DFT results

r2SCAN+rVV10 gives zinc blende GaN co-doped with 16.7% Zn and 16.7% Hf on the cation sites (fully relaxed Ga₃₂Zn₈Hf₈N₄₈ supercell, one special quasi-random structure) (remark: not checked against measurements) a lattice constant a of 4.578 Å.
r²SCAN predicts that a Zn atom (neighbours O at 2.04, 2.04, 2.04, 2.08 and 2.15 Å; nearest metal In at 2.99 Å) in non-crystalline In-Zn oxide of metal composition In:Zn = 1:1 (quenched structure 3, no defects) (remark: not checked against measurements; a learned potential made the glass) has an initial-state Zn 1s binding-energy shift (relative to its element's mean in the defect-free film) of -0.14 eV.
DD-r2SCAN predicts that the point defect Vac_Hf in hafnon (HfSiO₄) (M_tot = 1 μ_B at q = +1, M_tot = 0 μ_B at q = 0) (remark: the carrier changes its orbital on the way; from an extrapolated curve; such barriers missed their lab check, and real ones can be far lower) has a classical capture barrier from the configuration-coordinate curves (hole capture at charge 0) of 0.02 eV.
r2SCAN on HSE06 geometries predicts that the point defect Ge_N in wurtzite AlN [P6₃mc] (charge +1, spin 1, about Cs symmetry, nucleus: Ge with 4 Al at 2.28 to 2.42 Å, part of the defect and with the most spin) has a quadrupole coupling eQVzz/h of ⁷³Ge of 139 MHz and a net spin on the atom (in its Voronoi cell) of 0.915 electrons.
PBEsol predicts that the solute In on the (111) surface of Cu [Fm-3m] (unreconstructed, with the B step (close-packed, with a triangular microfacet), on the vicinal (332) surface with terraces 11.7 Å wide, one In per 7.6 Å of step, with In in place of a top-layer Cu atom at the step's foot) has a height above the unrelaxed step edge of -1.83 Å, an offset from the unrelaxed step edge towards the lower terrace of 0.91 Å and a shortest In-Cu distance of 2.55 Å.
r²SCAN predicts that an O atom (bonded to 3 In and 1 Ga; 3.89 Å from the defect) at an O vacancy holding two H (charge 0; as two H on metals; the missing O was bonded to 2 In and 2 Zn; nearest metals Zn at 1.9 Å, In at 2.2 Å, Zn at 2.5 Å, In at 2.5 Å and Zn at 3.0 Å) in amorphous mixed oxide of indium, gallium and zinc in the atomic proportions 3:1:1 (remark: not checked against measurements; a learned potential made the glass; with the core hole its sign may differ) has an initial-state O 1s binding-energy shift (relative to its element's mean in the defect-free film) of 0.49 eV and an initial-state O 1s binding-energy shift (relative to the same atom without the defect) of 0.08 eV.
HSE06 on r2SCAN geometries predicts that Al₂O₃ [R3̄c] (corundum phase, under uniaxial tensile stress in the [101̄0] direction) (remark: the same calculation in r2SCAN missed its lab check) has an ideal tensile strength (estimated at r2SCAN's peak strain) of 28.7 GPa.
ωB97X-D3(BJ) predicts that the gas-phase reaction Hf(CH3O)(MeCp)2(CH3) + HOSiH2OSiH2OH → Hf(OSiH2OSiH2OH)(MeCp)2(CH3) + CH3OH (second reactant: a molecular model of a pair of neighbouring silanols; surface modeled: silica) has a reaction entropy at 298 K and 1 bar of -39.9 J/(mol K) and a zero-point contribution to the reaction enthalpy of 2.9 kJ/mol.
HSE06 predicts that an O vacancy with added N near the interface of amorphous Al2O3 on amorphous InGa3Zn2O8 (0.8 Å into the amorphous InGa3Zn2O8 from interface 2) (remark: one site in one model; this method missed its lab check) has an isotropic N-14 hyperfine coupling of the atom with the most spin (charge state +4) of 7.8 MHz.
rev-vdW-DF2 gives the band of the Si-H stretch of SiH2 bonded to two Ge (the higher in wavenumber of 2 such; one mode per cell) at the reacting site before the step Cl* + H* → HCl(g) (with both atoms from the first of two neighbouring top atoms that aren't dimerised (SiH-Cl and SiH-H); each site atom also has an outer H) on otherwise H-covered Ge(001)-2×1, with its top layer of Si (2.6 nm² cell) a harmonic wavenumber of 2149 cm-1.
PBE0-D3(BJ)/SMD//B3LYP-D4 with no outer waters predicts that the aqueous complexation reaction [Ce(H₂O)₈]3+ + NH₂OH = [Ce(NH₂OH)(H₂O)₇]3+ + H₂O (ligand, in any protonation state: hydroxylamine) (remark: the same calculation in ωB97M-V/SMD missed its lab check; the method's mean absolute error on like measurements is 8.8 log units) has a log10 of the binding constant at 25 °C of 1.0.
LDA on r2SCAN+rVV10 geometries predicts that a free-standing (110) slab of tetragonal (P42/nmc) Hf₀.₅Zr₀.₅O₂ with 6 cation layers (indexed with a = 3.6 Å, b = 3.6 Å, c = 5.2 Å, alternating Hf/Zr layers, no adsorbates) (remark: not checked against measurements; it may have no barrier to the lower form; only metastable) has a surface energy (mean of both faces) of 2.2 J/m2, an energy relative to the bulk monoclinic (P21/c) phase of 681.8 meV per cation and a magnitude of the difference between its faces' vacuum levels of 0.01 eV.